DFT results

| formula | space group | method | remark | result |
|---|---|---|---|---|
| Y4GeCSb | Cmcm | DFT (r2SCAN) | - | mean Bader charge (Y) 1.64 e; mean Bader charge (Ge) -2.24 e; mean Bader charge (C) -2.30 e; mean Bader charge (Sb) -2.02 e |
| Y4CuPSe2 | P2/m | DFT (r2SCAN) | - | nearest neighbours (Y–P) 2.80 Å; nearest neighbours (Y–Cu) 2.82 Å; nearest neighbours (Y–Se) 2.91 Å |
| Cs2CrUO6(IO3)2 | P2_1/c | DFT (r2SCAN) | - | electrons per atom (filled shells, U 5f) 2.6; band centre from the valence band top (filled shells, U 5f) -1.89 eV; electrons per atom (filled shells, I 5p) 2.2; band centre from the valence band top (filled shells, I 5p) -4.67 eV; electrons per atom (filled shells, O 2p) 4.7; band centre from the valence band top (filled shells, O 2p) -2.13 eV |
| CaAg3O(PO4)3 | P2_1/m | hybrid DFT (HSE06) | - | computed band gap 0.55 eV |
| K2AgCu2Cl6 | C2/m | r2SCAN+U+rVV10 | - | interband ε2 (0.5 eV) 5.5; interband ε2 (0.75 eV) 2.7; interband ε2 (1 eV) 1.2; interband ε2 (1.25 eV) 0.67; interband ε2 (1.5 eV) 1.0; interband ε2 (2 eV) 0.68 |
| Ba3Ga2Si3 | Cmcm | DFT (r2SCAN) | - | plasma frequency 2.39 eV; rms Fermi velocity 3.57 ×10⁵ m/s; resistivity times mean free path 33.1 ×10⁻¹⁶ Ω m²; lowest plasma frequency 1.88 eV; highest plasma frequency 3.05 eV; resistivity times mean free path along best axis 21.0 ×10⁻¹⁶ Ω m² |
| Y2ScIn9 | P4/mmm | DFT (r2SCAN) | - | permittivity at 633 nm (ε1) -18; permittivity at 633 nm (ε2) 30 |
| CsCu2MoBr8 | C2/m | r2SCAN+U+rVV10 | - | mean Bader basin volume (Cs) 38.6 Å³; mean Bader basin volume (Cu) 14.4 Å³; mean Bader basin volume (Mo) 15.1 Å³; mean Bader basin volume (Br) 35.1 Å³ |
| Y5PtZn4 | P4/mmm | DFT (r2SCAN) | - | nearest neighbours (Y–Pt) 3.02 Å; nearest neighbours (Y–Zn) 3.05 Å |
| calcium chloride iodide | C2/m | r2SCAN+rVV10 | - | hole mass (along b) 0.51 m_e; hole mass (along c) 9.0 m_e; hole mass (normal to the bc plane) 43 m_e |
| La4RuCu3 | P4/mmm | DFT (r2SCAN) | - | field gradient Vzz (Ru) 1.59 ×10²¹ V/m²; field gradient's asymmetry (Ru) 0.00; quadrupole coupling size (Ru) 17.7 MHz; highest NQR line (Ru) 5.31 MHz |
| MnWO4 | I-4m2 | hybrid DFT (HSE06) | - | computed least direct gap 0.40 eV |
| Ba2SrTeO6 | R-3 | DFT (r2SCAN) | - | quadrupole coupling size (Sr) 12.5 MHz; highest NQR line (Sr) 2.08 MHz; field gradient Vzz (Te) 0.097 ×10²¹ V/m²; field gradient's asymmetry (Te) 0.00; field gradient Vzz (O) 9.45 ×10²¹ V/m²; field gradient's asymmetry (O) 0.09 |
| Na3Sc2TcO6 | C2/m | DFT (r2SCAN) | - | hole mass (along b) 4.5 m_e; hole mass (at 6° from the normal to the bc plane) 25 m_e |
| Tm2Ni2In | Cmmm | DFT (r2SCAN) | 4f levels left out | computed band gap 0.00 eV |
| ZrPdCuGa | F-43m | DFT (r2SCAN) | - | reflectance (450 nm) 45 %; reflectance (550 nm) 41 %; reflectance (633 nm) 50 %; reflectance (650 nm) 51 % |